Calculated properties

With harmonic transition-state theory on r²SCAN+rVV10//rev-vdW-DF2, we obtain for the reaction Rh(Me-amd)(CO)2* → Rh(Me-amd)(CO)* + CO* on Rh(111) precovered with 1.9 Me-amd per nm² (1.57 nm² cell, Me-amd: N,N'-dimethylacetamidinate) (remark: the same calculation in rev-vdW-DF2 missed its lab check on clean surfaces' barriers; the slab's lower magnetic state isn't used; may be too fast, as any rise to the separated fragments isn't counted) a decadic logarithm of the forward rate coefficient in s⁻¹ at 200 °C of 8.4, a decadic logarithm of the forward rate coefficient in s⁻¹ at 300 °C of 9.5, a decadic logarithm of the forward rate coefficient in s⁻¹ at 400 °C of 10.2 and a decadic logarithm of the reactive sticking coefficient at 300 °C in the absence of blocking by the layer of 0.0.